mBEEF run on Fe2IrAl3 [P4/mmm], (110) surface, 4.1 Å film (remark: doubtful) finished: density of electronic states g(E) within roughly 0.2 eV on either side of the Fermi level = 0.625 states/eV per atom
DFT (LDA) run on HfRuNiSi2 [I-4m2] finished: density of electronic states g(E) within roughly 0.2 eV on either side of the Fermi level = 0.478 states/eV per atom
DFT-PBEsol run on Hf3Ru2Ni [P4/mmm] finished: formation enthalpy = -0.62 eV per atom
DFT-HSE06 run on PbHfO3 (11-20) [R-3], 5.6 Å film finished: ionization potential = 6.07 eV
HSE12 run on Rb2BaSn2Se4 (010) [C2/m], 8.5 Å film finished: ionization potential = 4.28 eV
MEAM (force field) run on Co5Cu [P-6m2], (11-20) surface, 3.7 Å film finished: γ_surf = 2.04 J m-2
PET-OMat-S (machine-learned potential) run on Sc6SbSe5 (010) [C2/m], 5.8 Å film finished: γ_surf = 0.81 J m-2
DFT-r2SCAN run on V2W [P63/mmc], neutral vanadium vacancy (site 1 of 2), 36-atom cell, V-rich finished: ΔEf = 2.15 eV
WC run on V3CrMn [C2/c], cadmium substituting for manganese, 1 in 6 (remark: doubtful: it includes the strain energy of another functional's geometry) finished: substitution energy E_sub = 2.78 eV
DFT (LDA) run on CaCoMnGe2 (100) [I-4m2], 7.9 Å film (remark: doubtful: it includes the strain energy of another functional's geometry) finished: γ_surf = 1.71 J m-2
PET-MAD-S 1.6+D3(BJ) (machine-learned potential) run on BeZnTeSe [Pmc21] finished: incompressibility = 60 GPa
SevenNet-l3i5 (machine-learned potential) run on Ca6Ag16N [Im-3m], neutral Ca interstitial, 46-atom cell, from the pure elements finished: ΔEf = 1.86 eV
DFT-HSE06 run on Ba2AgAuSb2 [P-6m2], Ge substituting for Sb (next to 3 Ag), 1 in 8 finished: substitution energy E_sub = 1.59 eV
SG4 run on YB [R-3m] finished: density of electronic states g(E) within roughly 0.4 eV on either side of the Fermi level = 0.732 states/eV per atom
BLYP+U run on Ba2UNiO6 [Fm-3m], neutral Li interstitial, 40-atom cell finished: net μ_spin per cell = 9 Bohr magnetons, max. atomic spin moment ms = 1.723 Bohr magnetons
DFT-r2SCAN run on BaNbAs [P4/nmm], neutral Ba vacancy, 24-atom cell finished: mean outward displacement of first-shell atoms from the defect site = 0.004 Å, maximum atomic displacement in the host lattice = 0.073 Å
DFT-PBEsol run on B6PAs3Sb2 [P3m1], neutral phosphorus vacancy, 48-atom cell (remark: doubtful: the cell, or its vacuum, may be too small for this result) finished: max. atomic spin moment ms = 0.362 Bohr magnetons
DFT-r2SCAN run on W3VS7Se [Pm], neutral S vacancy (site 2 of 7), 24-atom cell finished: density of electronic states g(E) within roughly 0.4 eV on either side of the Fermi level = 0.307 states/eV per atom
r²SCAN+rVV10 run on Pt5ZnAs [P4/mmm], phosphorus substituting for arsenic, 1 in 4 finished: substitution energy E_sub = -0.69 eV
HSEsol run on Ba2Pd6CuP [R-3m], (11-20) surface, 6.8 Å film finished: density of electronic states g(E) within roughly 0.2 eV on either side of the Fermi level = 0.314 states/eV per atom
DFT-r2SCAN run on PtPd9Bi2 [P4/mmm], neutral palladium vacancy (site 3 of 4), 24-atom cell finished: mean outward displacement of first-shell atoms from the defect site = -0.027 Å, maximum atomic displacement in the host lattice = 0.056 Å
DFT-r2SCAN run on SrCa2Mg9 [R-3m] finished: density of electronic states g(E) within roughly 0.4 eV on either side of the Fermi level = 0.560 states/eV per atom
DFT (LDA) run on RbCrCl3 [C2/c], neutral chlorine vacancy (site 3 of 3), 40-atom cell, from the pure elements (remark: not the ground state; doubtful: it includes the strain energy of another functional's geometry) finished: ΔEf = 3.57 eV
BLYP run on Ta2PtAl3 [P63/mmc] finished: formation enthalpy = -0.59 eV per atom